Simulation summary

Within DFT (LDA), a scandium atom occupying a tungsten lattice site (ScW) in AlWO4 (C2/m, No. 12) (1 in every 6 substituted) (remark: doubtful: it includes the strain energy of another functional's geometry) is found to have a ΔE_sub of -2.27 eV.
A boron atom occupying a germanium lattice site (BGe) in Cu2SrGeSe4 (Ama2, No. 40) (1 in every 4 substituted) was studied in DFT (r2SCAN), where its unit cell dimension a equals 10.58 Å, its length of lattice vector b equals 10.84 Å, its c-axis length equals 6.504 Å, its mean dopant-site bond length (CN = 4) equals 2.097 Å and its lattice volume change on a per-atom basis equals -2.487 %.
MoW (010) (Amm2, No. 38) (slab thickness = 6.7 Å) was studied in r²SCAN+SOC, where its specific surface energy equals 3.38 J m⁻².
CaLi2Ge (110) (Fm-3m, No. 225) (slab thickness = 9.3 Å) was studied in hybrid DFT (HSE06) (remark: doubtful: it includes the strain energy of another functional's geometry), where its specific surface energy equals 0.73 J m⁻².
MoCu2Se4 (I-42m, No. 121) was studied in rVV10, where its hole eff. mass (directional harmonic avg.) equals 0.708 m_0, its arithmetic mean of the Voigt and Reuss shear moduli equals 17.81 GPa, its Hill-averaged Young's modulus equals 44.68 GPa, its C11 equals 89.65 GPa and its C12 equals 15.17 GPa.
Co5Ni7B4 (P1) was studied in DFT (PBEsol), where its cell volume per atom equals 9.0 Å3/atom.
Zr2Au2AlGa (P-4m2) was studied in WC, where its conduction-band effective mass equals 0.33 m_0.
Within r²SCAN+D3(BJ)-ATM, MoTaO4 (I4_1md, No. 109) is found to have a heat of formation of -2.50 eV/atom.
Within HSE06+D3(BJ), SbSeO (C2, No. 5) is found to have a computed VBM–CBM gap of 1.31 eV.
Within DFT (PBEsol), a neutral oxygen interstitial defect (O_i) in Ca3STe2 (P-3m1, No. 164) (24-atom supercell) is found to have a computed largest eigenvalue gap in the neighborhood of the Fermi level of 0.972 eV and a computed HOMO-LUMO gap of 0.972 eV.
Within hybrid DFT (HSE06), the (100) surface of CdHg2Zn2Te5 (I-4m2) (4.5 Å film) is found to have a computed VBM–CBM gap of 2.24 eV.
CuRh8 (I4/mmm, No. 139) was studied in DFT (PBEsol), where its average DOS within approximately ±0.2 eV of the Fermi level equals 1.639 states/eV per atom, its arithmetic mean of the Voigt and Reuss shear moduli equals 136.3 GPa, its Hill-averaged Young's modulus equals 351.1 GPa, its C11 equals 475.9 GPa, its C12 equals 145.2 GPa and its C13 equals 205.6 GPa.
TaTiGe (I4/mmm, No. 139) was studied in r²SCAN+SOC, where its computed VBM–CBM gap equals 0.00 eV.
A bismuth atom occupying a niobium lattice site (BiNb) in A15 AuNb3 (1 in every 24 substituted) was studied in PET-OMAD-S (machine-learned potential), where its ΔE_sub equals 0.89 eV.
A phosphorus atom occupying an arsenic lattice site (PAs) (next to 6 Rh and 3 Sc) in RhScAs (P31m, No. 157) (1 in every 9 substituted) was studied in hybrid DFT (HSE06), where its ΔE_sub equals -0.47 eV.
A neutral gold self-interstitial (Au_i) in GaAuZr4 (P4/mcc, No. 124) (supercell size: 24 atoms, reference: pure elements) was studied in r²SCAN+D3(BJ)-ATM (remark: doubtful: it includes the strain energy of another functional's geometry), where its ΔEf equals 1.80 eV.
Within DFT (r2SCAN), CoRh4 (11-20) (R-3m, No. 166) (slab thickness = 4.0 Å) is found to have an average distance from each atom to its closest neighbor of 2.487 Å, a film thickness t from the outermost nuclear positions of 2.540 Å and a shortest nearest-neighbor distance of 2.234 Å.
SnAu (110) (P4/mmm, No. 123) (slab thickness = 19.5 Å) was studied in WC, where its average DOS within approximately ±0.2 eV of the Fermi level equals 0.412 states/eV per atom.
A silicon atom occupying an arsenic lattice site (SiAs) in BaSbAs (P3m1, No. 156) (1 in every 9 substituted) was studied in DFT (r2SCAN), where its ΔE_sub equals 1.00 eV.
A tantalum atom occupying a molybdenum lattice site (TaMo) (site 1 of 2) in alpha-MoNiO4 (C2/m, No. 12) (1 in every 4 substituted) was studied in DFT (r2SCAN), where its unit cell dimension a equals 9.473 Å, its length of lattice vector b equals 8.746 Å, its c-axis length equals 7.671 Å, its mean dopant-site bond length (CN = 4) equals 1.900 Å and its lattice volume change on a per-atom basis equals -0.377 %.
A germanium atom occupying an aluminum lattice site (GeAl) in NiAs-type AlP (P6_3/mmc, No. 194) (1 in every 36 substituted) was studied in DFT (r2SCAN), where its unit cell dimension a equals 3.594 Å, its c-axis length equals 5.737 Å, its mean dopant-site bond length (CN = 6) equals 2.547 Å and its lattice volume change on a per-atom basis equals 0.331 %.
CuY2S2Te2O14 (P-1, No. 2) was studied in hybrid DFT (HSE06), where its highest spin moment of any atom equals 0.749 Bohr magnetons.
LiCdInTe2Se (P1) was studied in MACE-MPA-0 (machine-learned potential), where its Debye temperature (elastic) equals 170.2 K.
An antimony atom occupying a sulfur lattice site (SbS) (site 1 of 2) in CuYS2 (P2_12_12_1, No. 19) (1 in every 16 substituted) was studied in DFT (PBEsol), where its ΔE_sub equals 3.25 eV.
Within r²SCAN+D3(BJ), a sulfur atom occupying an oxygen lattice site (SO) in AuBaO2 (P6_3/mmc, No. 194) (1 in every 16 substituted) is found to have an average DOS within approximately ±0.4 eV of the Fermi level of 1.106 states/eV per atom.
Zr6B2CS3 (C2/m, No. 12) was studied in BEEF-vdW, where its computed VBM–CBM gap equals 0.00 eV.
Within DFT (r2SCAN), the (001) surface of FrSnTe3 (P-1) (7.1 Å film) is found to have an ionization potential of 3.62 eV.
Within PET-OMat-S (machine-learned potential), Sc4GeN3 (P6_3/mmc, No. 194) is found to have an arithmetic mean of the Voigt and Reuss shear moduli of 106.6 GPa, a Hill-averaged Young's modulus of 256.5 GPa, a C11 of 297.2 GPa, a C12 of 83.60 GPa, a C13 of 62.50 GPa and a C33 of 288.1 GPa.
Within DFT (r2SCAN), Rh2PtS4 (I4_1/amd, No. 141) is found to have a unit cell dimension a of 7.065 Å and a c-axis length of 9.608 Å.
Within DFT (r2SCAN), PtRh (R-3m, No. 166) is found to have an average DOS within approximately ±0.2 eV of the Fermi level of 1.596 states/eV per atom and an avg. Fermi velocity vF of 3.950 10⁵ m/s.
Within AM05, AgIn3 (P-6m2) (remark: doubtful: it includes the strain energy of another functional's geometry) is found to have a heat of formation of 0.04 eV/atom.
Ge5Si4C (11-20) (R3m, No. 160) (slab thickness = 5.7 Å) was studied in DFT (LDA), where its WF equals 4.65 eV.